DFT results

Task: estimate the r²SCAN result for a neutral Ti-site vacancy in Hf2TiZrO8 in I-4, #82 (supercell of 48 atoms).
Answer: mean outward displacement of first-shell atoms from the defect site 0.163 Å and max. displacement of host atoms 0.166 Å

Task: estimate the r²SCAN result for a neutral Cu vacancy (site 1 of 2) in SrNiCu2 in R3m (32-atom cell).
Answer: mean outward displacement of first-shell atoms from the defect site -0.051 Å and max. displacement of host atoms 0.069 Å

Q: What does PBEsol give for a neutral O-site vacancy (4-fold site) in Mn2Sb2O7 in Fd-3m, #227 (supercell of 44 atoms) (remark: not the ground state)?
A: The mean outward displacement of first-shell atoms from the defect site is 0.312 Å and the max. displacement of host atoms is 0.326 Å.

Task: estimate the r²SCAN result for a neutral La vacancy (next to 1 Ag and 1 O) in La4Ag2O in I4/mmm (35-atom cell).
Answer: mean outward displacement of first-shell atoms from the defect site 0.040 Å and max. displacement of host atoms 0.247 Å

Task: estimate the r²SCAN result for a neutral As vacancy (next to 2 Mo, 1 P and 1 W) in W2Mo2P5As3 in Cm (36-atom cell).
Answer: mean outward displacement of first-shell atoms from the defect site 0.001 Å and max. displacement of host atoms 0.213 Å

Q: What does r²SCAN give for a neutral Sc-on-Cr antisite defect in ScWCr4 in F-43m, #216 (supercell of 24 atoms)?
A: The mean outward displacement of first-shell atoms from the defect site is 0.099 Å and the max. displacement of host atoms is 0.112 Å.

Q: What does r²SCAN give for a neutral C-on-S antisite in LiCNS in Pnma (32-atom cell)?
A: The mean outward displacement of first-shell atoms from the defect site is -0.008 Å and the max. displacement of host atoms is 0.358 Å.

Q: What does r²SCAN give for a neutral Al-on-Zn antisite defect in ZnVAlO4 in Imma, #74 (supercell of 28 atoms)?
A: The mean outward displacement of first-shell atoms from the defect site is -0.152 Å and the max. displacement of host atoms is 0.161 Å.

Q: What does r²SCAN give for a neutral Ni-on-P antisite defect in Ti5Ni4P4 in P-1, #2 (supercell of 26 atoms)?
A: The mean outward displacement of first-shell atoms from the defect site is 0.005 Å and the max. displacement of host atoms is 0.059 Å.

Task: estimate the r²SCAN result for a neutral vanadium-site vacancy (8-fold site) in V5P3 in P6_3/mcm, #193 (supercell of 32 atoms) (remark: doubtful: the result may have an error that comes from the set-up or the analysis).
Answer: mean outward displacement of first-shell atoms from the defect site -0.073 Å

Q: What does r²SCAN give for a neutral Rh vacancy in RhCo5Pt2 in I4/mmm (32-atom cell)?
A: The mean outward displacement of first-shell atoms from the defect site is -0.043 Å and the max. displacement of host atoms is 0.050 Å.

Q: What does HSE06 give for a neutral Cr-site vacancy (6-fold site) in KCr3O8 in P-1, #2 (supercell of 36 atoms)?
A: The mean outward displacement of first-shell atoms from the defect site is 0.336 Å and the max. displacement of host atoms is 0.600 Å.